Computed values

When a dilute Ge solute in B1 titanium monocarbide is calculated with r2SCAN (remark: it replaces C; with a chemical potential of -0.93 eV for the replaced atom), the impurity solution energy relative to its pure element is 2.68 eV.

We ran r2SCAN on a dilute Ba solute in Cu (space group Fm-3m) (remark: it replaces Cu) and found that its impurity solution energy relative to its pure element is 4.22 eV, its solution energy at the solubility limit is 4.37 eV, its volume change ΔV is 24.3 Å³ per solute atom and its strongest solute–vacancy binding energy among neighboring sites is 1.81 eV.

We ran r2SCAN on a dilute Al solute in ordered Zr₀.₅Ti₀.₅N (space group No. 123) (remark: it replaces Zr; with a chemical potential of -2.88 eV for the replaced atom) and found that its impurity solution energy relative to its pure element is -1.18 eV.